First-principles data

When Y2Si3 [Cmcm] is calculated with r2SCAN, the average volume of yttrium atoms by Bader partitioning is 16.2 Å^3 and the average volume of silicon atoms by Bader partitioning is 22.6 Å^3.
When Pd3BiAs [Immm] is calculated with r2SCAN, the average volume of palladium atoms by Bader partitioning is 17.7 Å^3, the average volume of bismuth atoms by Bader partitioning is 25.5 Å^3 and the average volume of arsenic atoms by Bader partitioning is 14.9 Å^3.
When Ca6AgIn2 [P42/mnm] is calculated with r2SCAN, the average volume of calcium atoms by Bader partitioning is 18.5 Å^3, the average volume of silver atoms by Bader partitioning is 37.6 Å^3 and the average volume of indium atoms by Bader partitioning is 67.3 Å^3.
We ran r2SCAN on ZrCoNiGa [F-43m] and found that its average volume of zirconium atoms by Bader partitioning is 12.9 Å^3, its average volume of cobalt atoms by Bader partitioning is 14.2 Å^3, its average volume of nickel atoms by Bader partitioning is 14.6 Å^3 and its average volume of gallium atoms by Bader partitioning is 14.7 Å^3.
We ran r2SCAN+rVV10 on Cu2Sb2Se5 [C2/m] and found that its average volume of copper atoms by Bader partitioning is 14.1 Å^3, its average volume of antimony atoms by Bader partitioning is 24.5 Å^3 and its average volume of selenium atoms by Bader partitioning is 28.7 Å^3.
We ran r2SCAN on Mg2Zr3Ag2 [Cmmm] and found that its average volume of magnesium atoms by Bader partitioning is 13.5 Å^3, its average volume of zirconium atoms by Bader partitioning is 20.8 Å^3 and its average volume of silver atoms by Bader partitioning is 30.3 Å^3.
We ran r2SCAN+rVV10 on Na2AgSbI6 [R3] and found that its average volume of sodium atoms by Bader partitioning is 10.1 Å^3, its average volume of silver atoms by Bader partitioning is 21.0 Å^3, its average volume of antimony atoms by Bader partitioning is 23.5 Å^3 and its average volume of iodine atoms by Bader partitioning is 49.0 Å^3.
We ran r2SCAN+U on PtCrO2 [R-3m] and found that its average volume of platinum atoms by Bader partitioning is 17.4 Å^3, its average volume of chromium atoms by Bader partitioning is 7.4 Å^3 and its average volume of oxygen atoms by Bader partitioning is 9.9 Å^3.
When CaSc2S4 [Fd-3m] is calculated with r2SCAN, the average volume of calcium atoms by Bader partitioning is 15.3 Å^3, the average volume of scandium atoms by Bader partitioning is 10.3 Å^3 and the average volume of sulfur atoms by Bader partitioning is 32.8 Å^3.
When Nd7NiBr12 [R-3] is calculated with r2SCAN+rVV10, the average volume of neodymium atoms by Bader partitioning is 21.6 Å^3, the average volume of nickel atoms by Bader partitioning is 30.3 Å^3 and the average volume of bromine atoms by Bader partitioning is 38.9 Å^3.
When CaMg2In3 [P63/mmc] is calculated with r2SCAN, the average volume of calcium atoms by Bader partitioning is 15.5 Å^3, the average volume of magnesium atoms by Bader partitioning is 10.1 Å^3 and the average volume of indium atoms by Bader partitioning is 38.4 Å^3.
When SrLa4Mg5 [P4/mmm] is calculated with r2SCAN, the average volume of strontium atoms by Bader partitioning is 25.1 Å^3, the average volume of lanthanum atoms by Bader partitioning is 33.3 Å^3 and the average volume of magnesium atoms by Bader partitioning is 33.5 Å^3.
When La2Ni5Pt5 [Pmmm] is calculated with r2SCAN, the average volume of lanthanum atoms by Bader partitioning is 19.7 Å^3, the average volume of nickel atoms by Bader partitioning is 11.8 Å^3 and the average volume of platinum atoms by Bader partitioning is 19.5 Å^3.
When TlAl(CO3)2 [R-3] is calculated with r2SCAN, the average volume of thallium atoms by Bader partitioning is 30.1 Å^3, the average volume of aluminum atoms by Bader partitioning is 3.2 Å^3, the average volume of carbon atoms by Bader partitioning is 3.1 Å^3 and the average volume of oxygen atoms by Bader partitioning is 13.6 Å^3.
When BiMn2O5 [Pbam] is calculated with r2SCAN+U, the average volume of bismuth atoms by Bader partitioning is 16.5 Å^3, the average volume of manganese atoms by Bader partitioning is 7.9 Å^3 and the average volume of oxygen atoms by Bader partitioning is 12.3 Å^3.
When Ce2NiGa12 [P4/nbm] is calculated with r2SCAN, the average volume of cerium atoms by Bader partitioning is 21.8 Å^3, the average volume of nickel atoms by Bader partitioning is 14.5 Å^3 and the average volume of gallium atoms by Bader partitioning is 18.4 Å^3.
We ran r2SCAN+rVV10 on Sr3Mg2Cu2Sb4 [P-3m1] and found that its average volume of strontium atoms by Bader partitioning is 20.1 Å^3, its average volume of magnesium atoms by Bader partitioning is 7.4 Å^3, its average volume of copper atoms by Bader partitioning is 20.4 Å^3 and its average volume of antimony atoms by Bader partitioning is 46.6 Å^3.
When Ta5As4 [I4/m] is calculated with r2SCAN, the average volume of tantalum atoms by Bader partitioning is 15.2 Å^3 and the average volume of arsenic atoms by Bader partitioning is 22.6 Å^3.
We ran r2SCAN on MnCo4Ga5 [P4/mmm] and found that its average volume of manganese atoms by Bader partitioning is 12.4 Å^3, its average volume of cobalt atoms by Bader partitioning is 12.0 Å^3 and its average volume of gallium atoms by Bader partitioning is 12.1 Å^3.
When SrIrGe2 [Cmcm] is calculated with r2SCAN, the average volume of strontium atoms by Bader partitioning is 19.0 Å^3, the average volume of iridium atoms by Bader partitioning is 23.6 Å^3 and the average volume of germanium atoms by Bader partitioning is 20.9 Å^3.
When Ti6Ni7Ga16 [Fm-3m] is calculated with r2SCAN, the average volume of titanium atoms by Bader partitioning is 11.3 Å^3, the average volume of nickel atoms by Bader partitioning is 13.5 Å^3 and the average volume of gallium atoms by Bader partitioning is 15.3 Å^3.
When Fr3AmF8 [I4/mmm] is calculated with r2SCAN, the average volume of francium atoms by Bader partitioning is 40.3 Å^3, the average volume of americium atoms by Bader partitioning is 13.9 Å^3 and the average volume of fluorine atoms by Bader partitioning is 15.7 Å^3.
We ran r2SCAN on LaRh2In [P4/mmm] and found that its average volume of lanthanum atoms by Bader partitioning is 18.5 Å^3, its average volume of rhodium atoms by Bader partitioning is 20.3 Å^3 and its average volume of indium atoms by Bader partitioning is 18.5 Å^3.
We ran r2SCAN+U+rVV10 on Cr(SO4)2Br [C2/m] and found that its average volume of chromium atoms by Bader partitioning is 7.2 Å^3, its average volume of sulfur atoms by Bader partitioning is 3.5 Å^3, its average volume of bromine atoms by Bader partitioning is 35.3 Å^3 and its average volume of oxygen atoms by Bader partitioning is 14.4 Å^3.